Computed values

[r²SCAN on r²SCAN+rVV10 geometries] hydroxylated monoclinic HfO2 (-111) facet with 2.3 terminal OH and 2.3 μ-OH groups per nm², F atom (in F3S; bonded to S; F-S 1.59 Å; one of 2 alike) of reacted SF4 (split into F3S (on O) and F (on Hf)), coverage 0.76 × 10¹⁴ cm⁻² (remark: other products may be lower): ground-state Bader charge of F = -0.69 e, final-state Bader charge of F, including the core-hole charge = 0.01 e, change in adsorbate Bader electron population from the ground state to the core-hole state (overestimates electron transfer) = 0.25
[r²SCAN on r²SCAN+rVV10 geometries] β-Si3N4(0001) with 6.0 F and 6.0 NH per nm², surface F atom (bonded to Si, and to Hf of the adsorbate; level with the adsorbate-free surface's top heavy atom) beside intact adsorbed Hf(OMe)4, coverage 0.67 × 10¹⁴ cm⁻² (remark: at best metastable, as a reacted form is lower): ground-state Bader charge of F = -0.87 e, final-state Bader charge of F, including the core-hole charge = -0.07 e